Calculations on Al3CoSn2Zr3 in P-62m with r2SCAN yield a CIELAB lightness L* of 75, a CIELAB a* (+ red, − green) of 3, a b* of 0.00 and a CIELAB chroma C* of 3.

With r2SCAN+rVV10, we obtain for La8S3SeTe4 in R-3m a volume of 29.7 A^3/atom.

With r2SCAN+U, we obtain for MnRhTiO6 in P-31c an elastic constant C11 of 380 GPa, an elastic constant C12 of 149 GPa, an elastic constant C13 of 155 GPa, an elastic constant C33 of 295 GPa, an elastic constant C44 of 157 GPa and an elastic constant C15 of -20.1 GPa.

Calculations on Cr2Na3NiS6 in C2/m with HSE06 yield a calculated band gap of 0.84 eV.